Compound & Case & Functional & Remark & Reactive chemisorption energy, gas-phase reference (negative = exothermic) [eV] \\
\hline
HfCp(NMe2)3 adsorbed on bare RuAl(110) & coverage 1.00 per nm², reacted: split into HfC11H22N3 (on Al and Ru) and H (on Ru), 4 Hf-C and 1 C-H bonds opened & r2SCAN+rVV10 & this method missed its lab check; other products may be lower & -3.31 \\